Simulation summary

crystal & symmetry & case & method & remark & energy of formation [eV] \\
\hline
PdCu3 & P63/mmc & neutral Cu vacancy, 24-atom cell, Pd-rich & MACE-MPA-0 (machine-learned potential) & - & 1.0 \\
PtPd9Bi2 & #123 & neutral palladium-site vacancy (V_Pd) (site 3 of 4), 24-atom cell, chemical potentials of the pure elements & SevenNet-0 (machine-learned potential) & - & 0.4 \\
Sn5Ge8Si & #8 & neutral germanium-site vacancy (V_Ge) (site 1 of 8), 42-atom cell, chemical potentials of the pure elements & PBEsol & - & 1.4 \\
MgZrRhNi & F-43m & neutral Rh-on-Zr antisite, 32-atom cell, from the pure elements & PET-OMat-S (machine-learned potential) & - & 1.4 \\
CaLaPt2Ni6B2 & #191 & neutral lanthanum-on-platinum antisite defect (La_Pt), 36-atom cell, chemical potentials of the pure elements & AM05 & doubtful: it includes the strain energy of another functional's geometry & 0.6 \\
Ti4Ni2P3 & #38 & neutral titanium-site vacancy (V_Ti) (site 2 of 3), 36-atom cell, chemical potentials of the pure elements & PBEsol & - & 2.3 \\
YScO2 & #166 & neutral scandium-site vacancy (V_Sc), 28-atom cell, chemical potentials of the pure elements & r2SCAN & - & 2.7 \\
Cd4Hg3Se3Te4 & #8 & neutral tellurium-site vacancy (V_Te) (site 3 of 4), 42-atom cell, chemical potentials of the pure elements & PBEsol & doubtful: it relaxed to a cell whose proportions differ from the given one's by over 8% & 1.5 \\
Y3Sc4InN8 & #115 & neutral scandium-site vacancy (V_Sc) (site 1 of 3), 32-atom cell, chemical potentials of the pure elements & LDA & doubtful: it includes the strain energy of another functional's geometry & 9.4 \\
TiW & #59 & neutral tungsten-site vacancy (V_W) (next to 8 Ti and 6 W), 32-site supercell, μ_Ti at the Ti-rich limit & OFR2 & doubtful: it includes the strain energy of another functional's geometry & 4.8 \\
CdSnAs2 & P-4m2 & neutral As vacancy, 32-atom cell, from the pure elements & r2SCAN & doubtful & 1.5 \\
Li4SrBi2 & #166 & neutral bismuth-site vacancy (V_Bi), 49-atom cell, chemical potentials of the pure elements & LDA & doubtful: it includes the strain energy of another functional's geometry & 3.2 \\
Sr4GeSeI2 & #10 & neutral germanium-site vacancy (V_Ge), 32-atom cell, chemical potentials of the pure elements & PBEsol & - & 2.2 \\
RuNi6Zn & P4/mmm & neutral H interstitial, 32-atom cell, from the pure elements & PBEsol & doubtful: the cells may be in different spin or electronic states, so their differences needn't come from the stated change & -0.2 \\
Na2Te3Mo3O16 & #5 & neutral oxygen-site vacancy (V_O) (site 3 of 8), 24-atom cell, chemical potentials of the pure elements & r2SCAN & - & 3.0 \\
MgZrRhZn & #216 & neutral rhodium-on-zirconium antisite defect (Rh_Zr), 32-atom cell, chemical potentials of the pure elements & PET-OMat-S (machine-learned potential) & - & 0.9 \\
Sr3CaAl8 & P3m1 & neutral Sr vacancy (next to 12 Al and 4 Sr), 36-atom cell, from the pure elements & BEEF-vdW & doubtful: it includes the strain energy of another functional's geometry & 1.8 \\
CsRbHgF6 & #156 & neutral rubidium self-interstitial (Rb_i), 27-atom cell, chemical potentials of the pure elements & LDA & doubtful: it includes the strain energy of another functional's geometry & -4.7 \\
HfZr2SnSe8 & #164 & neutral tin-on-hafnium antisite defect (Sn_Hf), 48-atom cell, chemical potentials of the pure elements & HSE06+D3(BJ) & doubtful: it includes the strain energy of another functional's geometry & 3.8 \\
Sr3LaTaAl3O12 & #38 & neutral strontium-site vacancy (V_Sr) (site 1 of 2), 40-atom cell, chemical potentials of the pure elements & rMS-RPBEl & doubtful: it includes the strain energy of another functional's geometry & 8.3 \\
Ca2RhIn3 & P63/mmc & neutral Rh vacancy, 36-atom cell, from the pure elements & BEEF-vdW & doubtful: it includes the strain energy of another functional's geometry & 1.9 \\
Nb4GeC2Sb & P-6m2 & neutral Nb vacancy (site 1 of 2), 32-atom cell, from the pure elements & MACE-MPA-0 (machine-learned potential) & - & 2.6 \\
Cs2ThCl6 & #164 & neutral chlorine-site vacancy (V_Cl), 27-atom cell, chemical potentials of the pure elements & PET-OMat-S (machine-learned potential) & - & 4.1 \\
ordered Ga0.8Al0.2P0.6As0.4 & #8 & neutral aluminum-on-arsenic antisite defect (Al_As) (next to 2 Al and 2 Ga), 30-atom cell, chemical potentials of the pure elements & LDA & doubtful: it includes the strain energy of another functional's geometry & 3.1 \\
Co3Ni & P63/mmc & neutral Ni vacancy, 24-atom cell, Co-rich & HSE06 & doubtful: it includes the strain energy of another functional's geometry & 0.4 \\
ordered In0.875Ga0.125P0.875Sb0.125 & #8 & neutral gallium-on-indium antisite defect (Ga_In) (site 4 of 7), 32-atom cell, chemical potentials of the pure elements & r2SCAN & - & -0.4 \\
TaSn2SSe5 & #8 & neutral selenium-site vacancy (V_Se) (site 3 of 5), 27-atom cell, chemical potentials of the pure elements & r2SCAN+D3(BJ) & - & 1.6 \\
Sc3RuPt2 & #123 & neutral ruthenium-on-platinum antisite defect (Ru_Pt), 24-atom cell, chemical potentials of the pure elements & MS-B86bl & doubtful: it includes the strain energy of another functional's geometry & 1.2 \\
Ti4Pt3NiGe4 & #38 & neutral germanium-site vacancy (V_Ge) (next to 4 Pt), 24-atom cell, chemical potentials of the pure elements & r2SCAN & - & 3.7 \\
Hf10Ge7 & #162 & neutral germanium-site vacancy (V_Ge) (12-fold site), 34-site supercell, μ_Ge at the Ge-rich limit & PBEsol & - & 4.2 \\
MgRuO4 & #30 & neutral magnesium-site vacancy (V_Mg), 24-atom cell, chemical potentials of the pure elements & LDA & doubtful: it includes the strain energy of another functional's geometry & 7.0 \\
Pb3SnS4 & #38 & neutral tin-on-sulfur antisite defect (Sn_S) (next to 3 Pb and 2 Sn), 24-atom cell, chemical potentials of the pure elements & LDA & doubtful: it includes the strain energy of another functional's geometry & 2.8 \\